Calculations on a Br$_{S}$ center in InSSb (C2/m) with DD-RSH-CAM (remark: further charges may be stable) yield a transition level (+/−) below E$_c$ of 0.28 eV.
Calculations on WP3O9 (Cc) (at 300 K) with r2SCAN+U yield an a-axis lattice thermal conductivity of a single 100 nm grain of 1.1 W m⁻¹ K⁻¹ and a lattice contribution to the thermal conductivity along c within one grain of size 100 nm of 1.1 W m⁻¹ K⁻¹.
Calculations on Br$_6$Ga$_2$Mn (C2/c) with r2SCAN+SOC yield an orbital magnetic moment of manganese with spins along the b axis of 0.015 μB and a Mn orbital magnetic moment (spin quantization axis along [1 0 0.31]) of 0.012 μB.
With r2SCAN+U+rVV10, we obtain for Cl$_9$Hg$_2$MnRb$_3$ (P$\bar{3}$m1) an EFG V$_{zz}$ (Hg) of -0.41 ×10²¹ V/m², a Hg-site field-gradient asymmetry parameter of 0.38, a Hg NQCC (absolute value) of 3.80 MHz and a highest-frequency Hg NQR line of 1.94 MHz.
Calculations on CuN$_2$Sr$_3$ (C2/c) with r²SCAN yield a formation enthalpy of -0.52 eV per atom.
With HSE06+SOC, we obtain for hole carriers in ordered Mg$_{0.8}$Cd$_{0.2}$Se (P3m1) a Seebeck coefficient α for a doping density of 1e+18/cm³ at 900 K of 570 uV/K, a Seebeck coefficient α for a doping density of 1e+19/cm³ at 900 K of 374 uV/K, a Seebeck coefficient α for a doping density of 1e+20/cm³ at 900 K of 202 uV/K and a Seebeck coefficient α for a doping density of 1e+21/cm³ at 900 K of 77 uV/K.
With r2SCAN+SOC, we obtain for Co$_4$Ni$_3$V$_2$ (C2/m) a m$_{orb}$(V) for M ∥ [1 0 $\bar{2}$] of -0.014 μB and a m$_{orb}$(V) for M ∥ [403] of -0.014 μB.
Calculations on p-type carriers in Ag2HgGeO4 (Fmm2) with HSE06+SOC yield a Seebeck coefficient α for a doping density of 1e+18/cm³ at 300 K of 677 uV/K, a Seebeck coefficient α for a doping density of 1e+19/cm³ at 300 K of 479 uV/K, a Seebeck coefficient α for a doping density of 1e+20/cm³ at 300 K of 286 uV/K and a Seebeck coefficient α for a doping density of 1e+21/cm³ at 300 K of 124 uV/K.
With r²SCAN, we obtain for CaIrZn$_2$ (Cmcm) an Ir NQCC (absolute value) of 60.5 MHz and a highest-frequency Ir NQR line of 33.3 MHz.
With r²SCAN, we obtain for Ba3ZnSb2O9 (P63/mmc) a valence-band Fröhlich constant of 4.71 and a binding energy of the hole polaron of 247 meV.
With r2SCAN+SOC, we obtain for AuAlS2 (P63/mmc) a Seebeck tensor component S$_{aa}$ at 900 K without doping of -626 uV/K and a thermopower S (undoped, c direction, 900 K) of -489 uV/K.
With r²SCAN, we obtain for the 197Au Mössbauer parameters of AuO$_8$RbSe$_2$ (C2/m) a nuclear quadrupole splitting of Au of -0.57 mm/s, an EFG V$_{zz}$ (Au) of -5.32 ×10²¹ V/m² and an Au-site field-gradient asymmetry parameter of 0.25.
Calculations on IrSc$_3$ (Cmcm) with r²SCAN yield an EFG V$_{zz}$ (Ir) of 20.8 ×10²¹ V/m², an Ir-site field-gradient asymmetry parameter of 0.06, an Ir NQCC (absolute value) of 411 MHz and a highest-frequency Ir NQR line of 206 MHz.
With r²SCAN, we obtain for Al$_3$Cu$_2$PtZr$_3$ (P$\bar{6}$2m) an EFG V$_{zz}$ (Pt) of -12.9 ×10²¹ V/m² and a Pt-site field-gradient asymmetry parameter of 0.00.
Calculations on Li$_4$NiO$_6$Sb (C2) with r2SCAN+U yield a hole effective mass at 8° from [10$\bar{1}$] of 10 mₑ, a hole effective mass at 8° from [101] of 13 mₑ and a hole effective mass along b of 23 mₑ.
Calculations on ordered Mg$_{0.5}$Cd$_{0.5}$Se (P3m1) with r2SCAN+rVV10 yield an rms displacement of Mg along c at 298 K of 0.138 Å, a r.m.s. amplitude of thermal vibration of Mg transverse to the c-axis at T = 298 K of 0.128 Å, an rms displacement of Cd along c at 298 K of 0.147 Å, a r.m.s. amplitude of thermal vibration of Cd transverse to the c-axis at T = 298 K of 0.143 Å, an rms displacement of Se along c at 298 K of 0.127 Å and a r.m.s. amplitude of thermal vibration of Se transverse to the c-axis at T = 298 K of 0.125 Å.